Simulation summary

IrPt5Zn6 (P2/m) by r2SCAN meta-GGA -> plasma frequency 6.68 eV, RMS Fermi velocity 9.91 ×10⁵ m/s, product of resistivity and mean free path 11.4 ×10⁻¹⁶ Ω m², smallest principal plasma frequency 5.96 eV, highest plasma frequency ω$_p$ in any direction 7.75 eV, ρλ product along the best axis 8.65 ×10⁻¹⁶ Ω m²
YScInGa (P4mm) by r2SCAN meta-GGA -> plasma frequency 3.77 eV, RMS Fermi velocity 4.56 ×10⁵ m/s, product of resistivity and mean free path 19.3 ×10⁻¹⁶ Ω m², smallest principal plasma frequency 3.66 eV, highest plasma frequency ω$_p$ in any direction 3.82 eV, ρλ product along the best axis 19.0 ×10⁻¹⁶ Ω m²
PdAu$_2$Ga$_6$ (Immm) by r2SCAN meta-GGA -> plasma frequency 7.40 eV, RMS Fermi velocity 10.1 ×10⁵ m/s, product of resistivity and mean free path 10.4 ×10⁻¹⁶ Ω m², smallest principal plasma frequency 7.27 eV, highest plasma frequency ω$_p$ in any direction 7.59 eV, ρλ product along the best axis 9.86 ×10⁻¹⁶ Ω m²
Zr$_2$Mo$_2$C$_3$ (C2/m) by r2SCAN meta-GGA -> plasma frequency 3.92 eV, RMS Fermi velocity 4.27 ×10⁵ m/s, product of resistivity and mean free path 14.7 ×10⁻¹⁶ Ω m², smallest principal plasma frequency 3.58 eV, highest plasma frequency ω$_p$ in any direction 4.28 eV, ρλ product along the best axis 12.7 ×10⁻¹⁶ Ω m²
Sr$_2$Rh$_4$BiAs$_3$ (P$\bar{4}$m2) by r2SCAN meta-GGA -> plasma frequency 3.66 eV, RMS Fermi velocity 4.45 ×10⁵ m/s, product of resistivity and mean free path 17.0 ×10⁻¹⁶ Ω m², smallest principal plasma frequency 2.74 eV, highest plasma frequency ω$_p$ in any direction 4.04 eV, ρλ product along the best axis 13.5 ×10⁻¹⁶ Ω m²
Nb$_4$V$_3$Rh (P4/mmm) by r2SCAN meta-GGA -> plasma frequency 5.01 eV, RMS Fermi velocity 4.20 ×10⁵ m/s, product of resistivity and mean free path 8.75 ×10⁻¹⁶ Ω m², smallest principal plasma frequency 4.01 eV, highest plasma frequency ω$_p$ in any direction 5.44 eV, ρλ product along the best axis 7.21 ×10⁻¹⁶ Ω m²
CuAu9In2 (P4/mmm) by r2SCAN meta-GGA -> plasma frequency 7.60 eV, RMS Fermi velocity 11.1 ×10⁵ m/s, product of resistivity and mean free path 9.83 ×10⁻¹⁶ Ω m², smallest principal plasma frequency 7.34 eV, highest plasma frequency ω$_p$ in any direction 7.72 eV, ρλ product along the best axis 9.44 ×10⁻¹⁶ Ω m²
antiperovskite Ni$_3$PdN by r2SCAN meta-GGA -> plasma frequency 4.41 eV, RMS Fermi velocity 2.58 ×10⁵ m/s, product of resistivity and mean free path 7.87 ×10⁻¹⁶ Ω m², spin polarisation of the current 14 %
Ti$_5$Ga$_3$ (P6$_3$/mcm) by r2SCAN meta-GGA -> plasma frequency 1.87 eV, RMS Fermi velocity 2.23 ×10⁵ m/s, product of resistivity and mean free path 34.1 ×10⁻¹⁶ Ω m², smallest principal plasma frequency 1.57 eV, highest plasma frequency ω$_p$ in any direction 2.34 eV, ρλ product along the best axis 26.0 ×10⁻¹⁶ Ω m²
La$_4$Bi$_2$Te (I$\bar{4}$2d) by r²SCAN+rVV10 -> plasma frequency 1.68 eV, RMS Fermi velocity 1.89 ×10⁵ m/s, product of resistivity and mean free path 34.7 ×10⁻¹⁶ Ω m², smallest principal plasma frequency 1.63 eV, highest plasma frequency ω$_p$ in any direction 1.78 eV, ρλ product along the best axis 32.3 ×10⁻¹⁶ Ω m²
U2PuN3 (Immm) by r2SCAN meta-GGA -> plasma frequency 1.95 eV, RMS Fermi velocity 1.91 ×10⁵ m/s, product of resistivity and mean free path 26.9 ×10⁻¹⁶ Ω m², smallest principal plasma frequency 1.62 eV, highest plasma frequency ω$_p$ in any direction 2.11 eV, ρλ product along the best axis 20.9 ×10⁻¹⁶ Ω m²
ScHfFeCo (P4mm) by r2SCAN meta-GGA -> plasma frequency 3.51 eV, RMS Fermi velocity 5.55 ×10⁵ m/s, product of resistivity and mean free path 22.7 ×10⁻¹⁶ Ω m², smallest principal plasma frequency 3.36 eV, highest plasma frequency ω$_p$ in any direction 3.58 eV, ρλ product along the best axis 21.5 ×10⁻¹⁶ Ω m²
Nb$_5$Al$_3$ (I4/mcm) by r2SCAN meta-GGA -> plasma frequency 2.65 eV, RMS Fermi velocity 2.99 ×10⁵ m/s, product of resistivity and mean free path 22.9 ×10⁻¹⁶ Ω m², smallest principal plasma frequency 2.09 eV, highest plasma frequency ω$_p$ in any direction 3.52 eV, ρλ product along the best axis 15.0 ×10⁻¹⁶ Ω m²
Sc2Cr2C3 (C2/m) by r2SCAN meta-GGA -> plasma frequency 2.11 eV, RMS Fermi velocity 2.71 ×10⁵ m/s, product of resistivity and mean free path 31.0 ×10⁻¹⁶ Ω m², smallest principal plasma frequency 1.29 eV, highest plasma frequency ω$_p$ in any direction 2.84 eV, ρλ product along the best axis 17.3 ×10⁻¹⁶ Ω m²
CoNb2Se4S2 (C2/m) by r²SCAN+rVV10 -> plasma frequency 1.96 eV, RMS Fermi velocity 5.28 ×10⁵ m/s, product of resistivity and mean free path 70.7 ×10⁻¹⁶ Ω m², smallest principal plasma frequency 0.12 eV, highest plasma frequency ω$_p$ in any direction 3.35 eV, ρλ product along the best axis 24.5 ×10⁻¹⁶ Ω m²
Mo$_4$GaSiC$_2$ (P$\bar{6}$m2) by r2SCAN meta-GGA -> plasma frequency 4.84 eV, RMS Fermi velocity 4.78 ×10⁵ m/s, product of resistivity and mean free path 10.4 ×10⁻¹⁶ Ω m², smallest principal plasma frequency 3.06 eV, highest plasma frequency ω$_p$ in any direction 5.52 eV, ρλ product along the best axis 8.08 ×10⁻¹⁶ Ω m²
ordered Ti$_5$Ge$_{1.5}$Si$_{1.5}$ (P$\bar{6}$2m) by r2SCAN meta-GGA -> plasma frequency 2.41 eV, RMS Fermi velocity 2.68 ×10⁵ m/s, product of resistivity and mean free path 23.6 ×10⁻¹⁶ Ω m², smallest principal plasma frequency 2.14 eV, highest plasma frequency ω$_p$ in any direction 2.86 eV, ρλ product along the best axis 17.9 ×10⁻¹⁶ Ω m²
LaMgAu4Al2 (R-3m, #166) by r2SCAN meta-GGA -> plasma frequency 5.32 eV, RMS Fermi velocity 7.29 ×10⁵ m/s, product of resistivity and mean free path 13.5 ×10⁻¹⁶ Ω m², smallest principal plasma frequency 3.99 eV, highest plasma frequency ω$_p$ in any direction 5.87 eV, ρλ product along the best axis 11.5 ×10⁻¹⁶ Ω m²
Zr$_3$PtC (Cmcm) by r2SCAN meta-GGA -> plasma frequency 2.94 eV, RMS Fermi velocity 3.37 ×10⁵ m/s, product of resistivity and mean free path 20.6 ×10⁻¹⁶ Ω m², smallest principal plasma frequency 2.19 eV, highest plasma frequency ω$_p$ in any direction 3.75 eV, ρλ product along the best axis 13.1 ×10⁻¹⁶ Ω m²
Cr$_3$RhB$_3$ (Cmcm) by r2SCAN meta-GGA -> plasma frequency 1.69 eV, RMS Fermi velocity 1.90 ×10⁵ m/s, product of resistivity and mean free path 35.5 ×10⁻¹⁶ Ω m², smallest principal plasma frequency 0.94 eV, highest plasma frequency ω$_p$ in any direction 2.35 eV, ρλ product along the best axis 20.6 ×10⁻¹⁶ Ω m²
Co$_4$Al$_3$Si (P4/mmm) by r2SCAN meta-GGA -> plasma frequency 4.48 eV, RMS Fermi velocity 5.38 ×10⁵ m/s, product of resistivity and mean free path 14.3 ×10⁻¹⁶ Ω m², smallest principal plasma frequency 4.41 eV, highest plasma frequency ω$_p$ in any direction 4.61 eV, ρλ product along the best axis 14.2 ×10⁻¹⁶ Ω m²
FeCrIrO$_6$ (P$\bar{3}$1c) by r²SCAN+U -> plasma frequency 0.67 eV, RMS Fermi velocity 1.39 ×10⁵ m/s, product of resistivity and mean free path 163 ×10⁻¹⁶ Ω m², smallest principal plasma frequency 0.52 eV, highest plasma frequency ω$_p$ in any direction 0.73 eV, ρλ product along the best axis 141 ×10⁻¹⁶ Ω m²
BaPd$_2$Sn$_3$ (C2/m) by r2SCAN meta-GGA -> plasma frequency 3.17 eV, RMS Fermi velocity 4.93 ×10⁵ m/s, product of resistivity and mean free path 25.3 ×10⁻¹⁶ Ω m², smallest principal plasma frequency 2.59 eV, highest plasma frequency ω$_p$ in any direction 3.86 eV, ρλ product along the best axis 18.0 ×10⁻¹⁶ Ω m²
Pt$_5$InGa (P4/mmm) by r2SCAN meta-GGA -> plasma frequency 5.37 eV, RMS Fermi velocity 5.38 ×10⁵ m/s, product of resistivity and mean free path 10.6 ×10⁻¹⁶ Ω m², smallest principal plasma frequency 4.68 eV, highest plasma frequency ω$_p$ in any direction 5.68 eV, ρλ product along the best axis 10.0 ×10⁻¹⁶ Ω m²